Calculated properties

crystal; system; theory; remark; migration energy for three-dimensional diffusion [eV]
SrTiO3; Cu migration by the interstitial mechanism, tetragonal, charge +2, unpaired electrons: 1; r2SCAN meta-GGA; this method missed its lab check; 1.81